Computed values

| crystal | space group | case | functional | remark | result |
|---|---|---|---|---|---|
| CuSbS | Pmn21 | - | DFT (PBEsol) | - | volume 19.0 Å³ per atom |
| orthorhombic In2GaAlN4 | Amm2 | -1% uniaxial deformation along [100] | hybrid DFT (HSE06) | - | longest distance from Ga to its first shell of neighbours 1.977 Å; mean transverse strain 0.270 % |
| triclinic C3H6N10Se3 | P1 | external pressure of 2 GPa | M06-SX | - | calculated band gap 0.98 eV |
| tetragonal Mg2SnSiN4 | I-4 | biaxially strained by -1.5% in the (001) plane | GW (G0W0@r²SCAN) | - | calculated band gap 3.79 eV |
| hexagonal niobium monotelluride | P6_3/mmc | - | AM05 | - | elastic Debye temperature 329.4 K |
| monoclinic PtPdGeSi | Pm | - | BLYP | - | formation energy -0.37 eV per atom |
| FeCoPt | P63/mmc | at 3 GPa | EAM (force field) | - | volume 11.7 Å³ per atom |
| monoclinic Pd3IrGe4 | C2/m | - | DFT (PBEsol) | - | calculated band gap 0.00 eV |
| RbBrF2 | R-3m | - | hybrid DFT (HSE06) | - | volume 27.8 Å³ per atom |
| YPt2B2C | I4/mmm | - | DFT (PBEsol) | - | volume 12.6 Å³ per atom |
| Ti3GaC | Pm-3m | - | DFT-LDA | - | formation energy -0.69 eV per atom |
| triclinic VTaS4 | P-1 | - | hybrid DFT (HSE06) | doubtful: the average over energy may be far from the value at the Fermi level itself, and can even change the other way | density of states within about 0.4 eV of the Fermi level 0.364 states/eV per atom |